Computed values

Zn₂AgRu [P4/mmm, no. 123] by r²SCAN → Ru 4d orbital occupancy per atom 8.0, band center ε_4d − EF of occupied Ru states -1.65 eV, Ag 4d orbital occupancy per atom 9.8, band center ε_4d − EF of occupied Ag states -5.40 eV, Zn 3d orbital occupancy per atom 10, band center ε_3d − EF of occupied Zn states -7.22 eV
C₉H₁₄CdKN₃O₁₀ [P-1, no. 2] by r2SCAN+SOC → hole-band spin splitting 0.00 meV, VB spin-splitting coefficient α 0.00 eV Å, spin splitting of the conduction band 0.00 meV, spin-splitting parameter α of the conduction band 0.00 eV Å
RbSr2OsO5 [Immm] by r²SCAN → electron DOS mass mde 7.6 m_0, effective density of states in the conduction band at 300 K 5.3e+20 cm⁻³, energy of the next same-spin conduction band above the lowest conduction band 0.00 eV, effective mass (holes) 12 m_0, hole DOS effective mass 8.2 m_0, effective valence band density of states (300 K) 5.9e+20 cm⁻³
Cr₄VHf [F-43m, no. 216] by r²SCAN → cell volume per atom 13.5 Å³ per atom
VTi₄O₈ [P1, no. 1] by r2SCAN+U → principal component of the electric field gradient at the vanadium site -2.98 ×10²¹ V/m², EFG asymmetry parameter η at the V site 0.14, absolute value of the nuclear quadrupole coupling constant of vanadium 3.75 MHz, highest ν_NQR(V) 0.802 MHz
BaSbSe₃ [P2₁/c, no. 14] by r2SCAN+rVV10 → mean Ba Bader volume 28.5 Å³, mean Sb Bader volume 22.7 Å³, mean Se Bader volume 33.5 Å³
WTl₃Br₆ [P2₁/c, no. 14] by r2SCAN+U+rVV10 → Tl 6s orbital occupancy per atom 1.9, VBM-referenced center of mass of the occupied Tl 6s partial DOS -3.89 eV, Tl 6p orbital occupancy per atom 0.8, W 5d orbital occupancy per atom 4.5, VBM-referenced center of mass of the occupied W 5d partial DOS -2.59 eV, Br 4p orbital occupancy per atom 5.4
Pd₅YSi₂ [Immm, no. 71] by r²SCAN → unscreened Drude plasma frequency ħω_p 3.82 eV, unscreened plasma energy (minimum over polarisation directions) 3.15 eV, lowest plasmon excitation energy 14.60 eV, −ε1/ε2 at 633 nm 0.33, solar absorptance of an opaque sample 38 %, luminous transmittance of a 10 nm thick film 27 %
TaNiPt4 [Cmmm] by r²SCAN → elastic modulus c44 79.9 GPa, elastic modulus c55 154 GPa, elastic modulus c66 96.5 GPa
CuGe₂P₃ [Cc, no. 9] by r²SCAN → elastic modulus c44 50.3 GPa, elastic modulus c55 51.1 GPa, elastic modulus c66 65.9 GPa, elastic modulus c15 15.5 GPa, elastic modulus c25 -15.5 GPa, elastic modulus c35 0.0 GPa
BaSiP2 [C2/c] by r2SCAN+rVV10 shifted to the HSE06 gap → static refractive index n(0) 2.86, clamped-ion dielectric permittivity ε(∞) 8.21, real refractive index (589 nm) 3.21, birefringence in the long-wavelength limit 0.026, Δn(589 nm) 0.036, direct optical absorption onset E_onset at 1 μm⁻¹ 2.19 eV
CaAg₃O₁₃P₃ [P2₁/m, no. 11] by r²SCAN → elastic modulus c11 66.6 GPa, elastic modulus c12 53.0 GPa, elastic modulus c13 57.3 GPa, elastic modulus c22 177 GPa, elastic modulus c23 66.5 GPa, elastic modulus c33 164 GPa